Simulation summary

We ran DFT (LDA) on monoclinic KMgBO₃ [C2/c] and found that its E_form is -2.74 eV atom⁻¹.
We ran DFT (r2SCAN) on Hf3Zn2Ga [P-3m1] and found that its atomic volume is 17.8 A^3/atom.
We ran DFT (r2SCAN) on AlSb [F-43m] and found that its mass density is 4.191 g/cm3, its mean nearest-neighbour distance is 2.675 Å, its cell parameter a is 6.177 Å and its mean nearest-neighbour (NN) distance of antimony for a coordination number of 4 is 2.675 Å. Experiment gives AlSb (F-43m) a density of 4.26 g/cm³ (cubic, 298 K) and a = 6.136 Å (sphalerite, 298 K).
When cubic MgRuPdIn [F-43m] (-1.6% biaxial strain in the (111) plane) is calculated with optB88-vdW, the atomic volume is 16.2 A^3/atom.
When trigonal SnSi₂ [P3m1] (+2.4% biaxial strain in the (0001) plane) is calculated with N12, the strain energy is 13.40 meV/atom and the avg. in-plane stress (+ = tension) is 3.637 GPa.
When Mg2SnSiN4 [I-42m] is calculated with DFT (r2SCAN), the electron effective mass m* is 0.25 mₑ.
When Cs3RbTe2 [P-4m2] (+1.5% biaxial strain in the (001) plane) is calculated with PET-OMat-S (machine-learned potential), the lowest optical phonon frequency at Γ (imaginary shown as negative) is 32.29 1/cm.
We ran DFT (r2SCAN) on trigonal KMgAsCl₆ [P312] and found that its static εr is 11.4.
We ran r²SCAN+D3(BJ) on monoclinic Al₂AsPSe₈ [C2] (remark: doubtful: it relaxed to a cell whose proportions differ from the given one's by over 8%) and found that its calculated VBM–CBM gap is 1.30 eV.
When orthorhombic Sr₄NiPtCu₂P₄ [Imm2] (+2% biaxial strain in the (001) plane) is calculated with WC (remark: doubtful), the DOS near EF (about ±0.4 eV) is 0.339 states/eV per atom.
We ran MEAM (force field) on tetragonal CoPd₃ [P4/mmm] (-2% biaxial strain in the (001) plane) and found that its strain energy is 9.630 meV/atom and its avg. in-plane stress (+ = tension) is -5.719 GPa.
When cubic W₃Ag [Pm-3m] is calculated with RPA@r²SCAN, the E_form is 0.57 eV atom⁻¹.
When orthorhombic Ag₂HfSe₃ [Imm2] is calculated with TPSS, the calculated smallest direct gap is 1.475 eV.
When tetragonal LaRuRhP₂ [I-4m2] is calculated with hybrid DFT (HSE06), the E_form is -1.29 eV atom⁻¹.
When hexagonal Zr₃Ti₃MgSe₂ [P-62m] is calculated with PBEsol+DMFT, the highest long-lived on-site d-electron moment in the paramagnetic (PM) phase is 0.120 μB, the maximum instantaneous local moment of a d shell is 1.686 μB and the quasiparticle mass enhancement is 1.116.
We ran DFT (PBEsol) on mohite (dicopper tin trisulfide) (at 3 GPa) (remark: without LO-TO splitting) and found that its highest optical phonon frequency at Γ is 364 1/cm.